Task: estimate the PBEsol result for a (11-20)-oriented trigonal C1 Ge2 Si1 surface (space group P3m1) (7.2 Å slab) (remark: doubtful: it includes the strain energy of another functional's geometry).
Answer: surface energy 0.76 J/m2

Task: estimate the r²SCAN+D3(BJ) result for the (001) surface plane of stranskiite (CuZn2As2O8) (18.8 Å slab) (remark: doubtful: it includes the strain energy of another functional's geometry).
Answer: surface energy 0.54 J/m2

Q: What does PBEsol+U give for a (110)-oriented rutile TiO2 surface (9.7 Å slab) (remark: doubtful: it includes the strain energy of another functional's geometry)?
A: The surface energy is 0.91 J/m2.
Measurements on TiO2 (rutile, P42/mnm) find a mean surface energy of 2.2 J/m² (calorimetry).

Task: estimate the PBE result for a (010)-oriented orthorhombic Ir1 O4 Rh1 surface (space group Cmmm) (12.9 Å slab).
Answer: surface energy 1.11 J/m2

Q: What does LDA give for a (311)-oriented cubic Cu surface (space group Fm-3m) (7.5 Å slab) (remark: doubtful: it includes the strain energy of another functional's geometry)?
A: The surface energy is 2.13 J/m2.
When Cu (Fm-3m) is measured, the mean surface energy is 1.6 J/m² (solid just below melting point, approximate).

Task: estimate the SevenNet-l3i5 (machine-learned potential) result for a (100)-oriented monoclinic Ca1 Mn5 S6 surface (space group C2/m) (5.5 Å slab) (remark: not the ground state).
Answer: surface energy 0.60 J/m2

Task: estimate the PET-OMat-S (machine-learned potential) result for a (11-20)-oriented NiAs-type CrTe surface (6.1 Å slab).
Answer: surface energy 0.49 J/m2

Task: estimate the PBEsol result for a (010)-oriented orthorhombic Co1 Si1 V1 surface (space group Pnma) (5.3 Å slab).
Answer: surface energy 3.29 J/m2

Task: estimate the PBEsol+U result for a (010)-oriented monoclinic Cr1 F2 surface (space group P21/c) (9.3 Å slab) (remark: doubtful: it includes the strain energy of another functional's geometry).
Answer: surface energy 0.99 J/m2

Task: estimate the PBEsol result for the (10-10) surface plane of transjordanite (Ni2P) (5.0 Å slab).
Answer: surface energy 1.60 J/m2

Q: What does SCAN give for a (110)-oriented tetragonal Si2 Sn1 surface (space group I4/mmm) (11.8 Å slab) (remark: doubtful: it includes the strain energy of another functional's geometry)?
A: The surface energy is 0.52 J/m2.

Q: What does PET-OMat-S (machine-learned potential) give for a (001)-oriented rock-salt CsCl surface (space group Fm-3m) (6.9 Å slab)?
A: The surface energy is 0.08 J/m2.